Computed values

GdKO2 (R-3m) was studied in HSE12s, where its highest spin moment of any atom equals 6.963 Bohr magnetons. RbCrF6 (R-3) (under biaxial strain of -3.6% in the (0001) plane) was studied in mBJ, where its highest spin moment of any atom equals 0.821 Bohr magnetons. Within mTASK, Mg3Mn3Se4Te2 (P3m1) (remark: not the ground state) is found to have a highest spin moment of any atom of 4.637 Bohr magnetons. AgCuF6 (P312) (+1.2% shear strain between [11-20] and [1-100]) was studied in PBEsol, where its highest spin moment of any atom equals 0.620 Bohr magnetons, its strain energy equals 0.136 meV atom⁻¹ and its shearing stress (τ) equals 0.303 GPa. TiAl (Fd-3m) was studied in PBEsol (remark: doubtful: two programs disagree under PBEsol), where its highest spin moment of any atom equals 0.973 Bohr magnetons. Li3CoO4 (Cmmm) was studied in OFR2 (remark: not the ground state), where its highest spin moment of any atom equals 1.101 Bohr magnetons. Mg3NiO4 (Pm-3m) (+1.5% uniaxial strain along [110]) was studied in r2SCAN+rVV10, where its highest spin moment of any atom equals 1.573 Bohr magnetons, its strain energy equals 2.007 meV atom⁻¹ and its σ (uniaxial, tension positive) equals 4.656 GPa. V2SSeTe2 (P3m1) was studied in HISS, where its highest spin moment of any atom equals 1.880 Bohr magnetons. Within HSE06, Ag2TiCrS4 (P2/m) (remark: doubtful) is found to have a highest spin moment of any atom of 2.960 Bohr magnetons. Within mTASK, rhombohedral GdOF is found to have a highest spin moment of any atom of 6.773 Bohr magnetons. Within LDA+U, CuF3 (C2/m) (under biaxial strain of -2.4% in the (001) plane) is found to have a highest spin moment of any atom of 1.083 Bohr magnetons. Tl2NiBr5 (I4mm) was studied in r2SCAN, where its highest spin moment of any atom equals 0.919 Bohr magnetons.